DFT results

With HSE06, we obtain for a (110)-oriented surface of MnFeS3 (space group P21/m, no. 11) (11.2 Å thin film) (remark: doubtful: it includes the strain energy of another functional's geometry) a γ_surf of 1.01 J m⁻².
With r2SCAN, we obtain for a (110)-oriented surface of AuAg8 (space group I4/mmm, no. 139) (6.1 Å thin film) a γ_surf of 1.05 J m⁻².
With HSE06, we obtain for the (10-10) surface of Ni7Cu2 (space group P-62m) (17.6 Å film) (remark: doubtful: it includes the strain energy of another functional's geometry) a γ_surf of 1.38 J m⁻².
With r2SCAN, we obtain for a (010)-oriented surface of Bi3SbSe6 (space group P21/m, no. 11) (8.2 Å thin film) (remark: doubtful: it includes the strain energy of another functional's geometry) a γ_surf of 0.21 J m⁻².
With PBEsol, we obtain for a (110)-oriented surface of Pt5NiCu4 (space group P4/mmm, no. 123) (7.7 Å thin film) a γ_surf of 2.19 J m⁻².
Calculations on a (100)-oriented surface of BaFeCoP2 (space group I-4m2, no. 119) (3.7 Å thin film) with HSE12s (remark: doubtful: it includes the strain energy of another functional's geometry) yield a γ_surf of -0.01 J m⁻².
Calculations on a (10-10)-oriented surface of MgCd3Zn2S6 (space group P31m, no. 157) (17.9 Å thin film) with HSE06 yield a γ_surf of 0.34 J m⁻².
With r2SCAN, we obtain for a (100)-oriented surface of PdGeBi (space group C2/m, no. 12) (8.8 Å thin film) a γ_surf of 0.50 J m⁻².
Calculations on a (001)-oriented surface of Ti3MoIr (space group Cmcm, no. 63) (4.4 Å thin film) with r2SCAN yield a γ_surf of 2.28 J m⁻².
With HSE06, we obtain for a (100)-oriented surface of TaNb6Mo2 (space group C2/m, no. 12) (4.9 Å thin film) (remark: doubtful: it includes the strain energy of another functional's geometry) a γ_surf of 2.90 J m⁻².
Calculations on the (010) surface of Y2NiGe (space group P21/m) (4.1 Å film) with PBEsol yield a γ_surf of 1.36 J m⁻².
With PBEsol, we obtain for the (11-20) surface of PtNi2Cu3 (space group P-6m2) (6.4 Å film) a γ_surf of 2.14 J m⁻².
Calculations on a (110)-oriented surface of Fe2CoPtNi2 (space group P4mm, no. 99) (7.3 Å thin film) with HSE06 (remark: doubtful: it includes the strain energy of another functional's geometry) yield a γ_surf of 1.79 J m⁻².
With HSE06, we obtain for the (101) surface of Hf5N4 (space group I4/m) (11.5 Å film) (remark: doubtful: it includes the strain energy of another functional's geometry) a γ_surf of 2.34 J m⁻².
With HSE06, we obtain for a (110)-oriented surface of ZrAg4 (space group I4/m, no. 87) (4.6 Å thin film) (remark: doubtful: it includes the strain energy of another functional's geometry) a γ_surf of 1.11 J m⁻².
With SevenNet-0 (machine-learned potential), we obtain for a (110)-oriented surface of Al3PAs2 (space group Cmc21, no. 36) (11.9 Å thin film) a γ_surf of 0.63 J m⁻².
Calculations on a (100)-oriented surface of LuAg4 (space group I4/m, no. 87) (9.9 Å thin film) with HSE06 (remark: doubtful: it includes the strain energy of another functional's geometry) yield a γ_surf of 1.25 J m⁻².
With r2SCAN, we obtain for a (100)-oriented surface of V4Ru4Ni5 (space group I4/m, no. 87) (9.2 Å thin film) a γ_surf of 2.99 J m⁻².
With HSE06, we obtain for a (110)-oriented surface of MnCo4Pd (space group P2/m, no. 10) (6.6 Å thin film) (remark: doubtful: it includes the strain energy of another functional's geometry) a γ_surf of 1.52 J m⁻².
With PBEsol, we obtain for a (100)-oriented surface of TiAl5 (space group Cmmm, no. 65) (7.9 Å thin film) a γ_surf of 1.45 J m⁻².
Calculations on a (100)-oriented surface of Ag3Cu (space group P4/nmm, no. 129) (7.1 Å thin film) with r2SCAN+D3(BJ)-ATM yield a γ_surf of 1.39 J m⁻².
With PBEsol, we obtain for the (001) surface of RuInO4 (space group P2/c) (10.4 Å film) (remark: not the ground state; doubtful) a γ_surf of 1.19 J m⁻².
With PBEsol, we obtain for a (11-20)-oriented surface of Cd2Zn3S2Te3 (space group R3m, no. 160) (6.3 Å thin film) a γ_surf of 0.29 J m⁻².
Calculations on the (11-20) surface of KRhSe2 (space group R-3m) (7.7 Å film) with PBEsol yield a γ_surf of 0.71 J m⁻².